DFT (r2SCAN) predicts that Bi5Ga2O12 (C2/m, no. 12) has a mean Bader atomic volume of bismuth of 16.3 Å^3, a mean Bader atomic volume of gallium of 7.1 Å^3 and a mean Bader atomic volume of oxygen of 13.4 Å^3.
r2SCAN+rVV10 gives C12H14Cl2Te (P-1, no. 2) a mean Bader atomic volume of carbon of 11.2 Å^3, a mean Bader atomic volume of hydrogen of 6.8 Å^3, a mean Bader atomic volume of tellurium of 22.5 Å^3 and a mean Bader atomic volume of chlorine of 32.4 Å^3.
r2SCAN+rVV10 gives KCdSb (Pnma) a mean Bader atomic volume of potassium of 21.2 Å^3, a mean Bader atomic volume of cadmium of 25.8 Å^3 and a mean Bader atomic volume of antimony of 42.1 Å^3.
r2SCAN+rVV10 predicts that Rb3TaPo2S2 (Fmm2, no. 42) has a mean Bader atomic volume of rubidium of 30.8 Å^3, a mean Bader atomic volume of tantalum of 17.6 Å^3, a mean Bader atomic volume of polonium of 59.0 Å^3 and a mean Bader atomic volume of sulfur of 41.5 Å^3.